DFT results

hybrid DFT (HSE06) gives C on O's site with added H near the interface of amorphous Al2O3 on amorphous InGaZn4O7 (6.6 Å into the amorphous InGaZn4O7 from interface 1) (remark: one site in one model; a nearby site is lower; a lower state of another sort isn't counted; includes a wider rearrangement of the stack; an unsure charge correction; the passivant doesn't stay bonded at the defect; its depth differs with its charge; not checked against measurements) a binding energy (positive if bound) relative to interstitial H 6.9 Å into the amorphous InGaZn4O7, Fermi level at the VBM of amorphous InGaZn4O7 of -0.43 eV and an Eb (positive if bound) vs. interstitial H 6.9 Å into amorphous InGaZn4O7, EF at mid-gap of amorphous InGaZn4O7 of -0.43 eV.